1. CuCdGaS3 [I-42d]: HSE06 calculated direct gap Eg^dir 1.85 eV, calculated band gap with SOC 1.85 eV